DFT results

Ti6Al2C, (111) film, about 14 Å thick (on the ordered crystal's own axes), with In for the outermost Al | PBEsol+DMFT | largest lasting moment of a d shell in the paramagnet: 0.325 μB | largest instantaneous moment of a d shell: 1.643 μB | mass enhancement of the quasiparticles: 1.251
ruthenium iridium silicide (RuIr3Si2) (Pmc21, no. 26) | PBEsol+DMFT | largest lasting moment of a d shell in the paramagnet: 0.064 μB | largest instantaneous moment of a d shell: 1.470 μB
C54 TiSi2 (Fddd) | PBEsol+DMFT | largest lasting moment of a d shell in the paramagnet: 0.080 μB | largest instantaneous moment of a d shell: 1.637 μB
Al8Pt4MoTaTi2 (Fmm2, no. 42) | PBEsol+DMFT | largest lasting moment of a d shell in the paramagnet: 0.359 μB | largest instantaneous moment of a d shell: 1.798 μB | mass enhancement of the quasiparticles: 1.113
vanadium chromium iron silicide (VCrFeSi) (F-43m, no. 216) | PBEsol+DMFT | largest lasting moment of a d shell in the paramagnet: 0.451 μB | largest instantaneous moment of a d shell: 1.915 μB | mass enhancement of the quasiparticles: 1.414
γ-iron, Ge substitutional (GeFe), substituted fraction x = 1/27 | PBEsol+DMFT | largest lasting moment of a d shell in the paramagnet: 1.664 μB | largest instantaneous moment of a d shell: 2.362 μB
iron nickel telluride (Fe2NiTe2) (Ibam, no. 72), 2D sheet, layer count 1 | PBEsol+DMFT | largest lasting moment of a d shell in the paramagnet: 2.408 μB | largest instantaneous moment of a d shell: 2.667 μB
chromium titanium niobium nitride (Cr2Ti2NbN5) (I4mm, no. 107), neutral Ti vacancy (VTi) (site 1 of 2), supercell size: 50 atoms | PBEsol+DMFT (remark: not the ground state) | largest lasting moment of a d shell in the paramagnet: 2.748 μB | largest instantaneous moment of a d shell: 3.016 μB
thallium chromium selenide (TlCr5Se8) (P-1, no. 2), substitutional Ni on the Cr site (NiCr) (site 1 of 3), substituted fraction x = 1/10 | PBEsol+DMFT | largest lasting moment of a d shell in the paramagnet: 3.223 μB | largest instantaneous moment of a d shell: 3.438 μB
sodium manganese nickel oxide (Na2MnNiO4) (P2/m, no. 10) | PBEsol+DMFT | largest lasting moment of a d shell in the paramagnet: 2.983 μB | largest instantaneous moment of a d shell: 3.147 μB
Nb-Rh-Co compound NbRhCo4 (F-43m, no. 216) | PBEsol+DMFT | largest lasting moment of a d shell in the paramagnet: 0.568 μB | largest instantaneous moment of a d shell: 1.744 μB
CuCd2P2O8 (P-1, no. 2), (0 0 1) surface, film thickness 6.5 Å | PBEsol+DMFT | largest lasting moment of a d shell in the paramagnet: 0.859 μB | largest instantaneous moment of a d shell: 0.938 μB
Fe-Co-Al compound FeCo4Al5 (P4/mmm, no. 123) | PBEsol+DMFT | largest lasting moment of a d shell in the paramagnet: 0.452 μB | largest instantaneous moment of a d shell: 1.668 μB | mass enhancement of the quasiparticles: 1.480
Fe-Co-Pt compound Fe9Co2Pt (P4/mmm, no. 123) | PBEsol+DMFT | largest lasting moment of a d shell in the paramagnet: 2.173 μB | largest instantaneous moment of a d shell: 2.543 μB
calcium lanthanum cobalt phosphide (CaLaCo4P4) (P4/mmm, no. 123) | PBEsol+DMFT | largest lasting moment of a d shell in the paramagnet: 0.340 μB | largest instantaneous moment of a d shell: 1.397 μB
Mn-Co-Ga compound MnCo4Ga3 (Pmmm, no. 47) | PBEsol+DMFT | largest lasting moment of a d shell in the paramagnet: 3.446 μB | largest instantaneous moment of a d shell: 3.625 μB
Ta-Cr-Fe-Ir compound TaCrFe2Ir12 (Pmm2, no. 25) | PBEsol+DMFT (remark: not the ground state) | largest lasting moment of a d shell in the paramagnet: 1.976 μB | largest instantaneous moment of a d shell: 2.500 μB | mass enhancement of the quasiparticles: 2.210
Ti-Fe-Al compound Ti3Fe8Al (P3m1, no. 156) | PBEsol+DMFT | largest lasting moment of a d shell in the paramagnet: 0.910 μB | largest instantaneous moment of a d shell: 2.002 μB
Co-Pt-Ni-Al compound Co2Pt2NiAl (P4mm, no. 99) | PBEsol+DMFT | largest lasting moment of a d shell in the paramagnet: 1.390 μB | largest instantaneous moment of a d shell: 1.824 μB | mass enhancement of the quasiparticles: 2.496
niobium chromium boride (Nb2CrB2) (P4/mbm, no. 127) | PBEsol+DMFT | largest lasting moment of a d shell in the paramagnet: 0.141 μB | largest instantaneous moment of a d shell: 1.838 μB | mass enhancement of the quasiparticles: 1.166
Ni2BaP2O8 (R-3, no. 148), substitutional Ge on the P site (GeP), substituted fraction x = 1/8 | PBEsol+DMFT (remark: not the ground state) | largest lasting moment of a d shell in the paramagnet: 1.872 μB | largest instantaneous moment of a d shell: 1.906 μB
Pd-Ag-Sn compound PdAg5Sn2 (P3m1, no. 156) | PBEsol+DMFT | largest lasting moment of a d shell in the paramagnet: 0.004 μB | largest instantaneous moment of a d shell: 0.645 μB
Y2BiO2 (No. 139), Mn dopant on an Y site, 1/10 substitution | PBEsol+DMFT | largest lasting moment of a d shell in the paramagnet: 3.864 μB | largest instantaneous moment of a d shell: 3.945 μB
Ni-Al compound Ni5Al (P-62m, no. 189) | PBEsol+DMFT | largest lasting moment of a d shell in the paramagnet: 0.187 μB | largest instantaneous moment of a d shell: 1.018 μB | mass enhancement of the quasiparticles: 1.845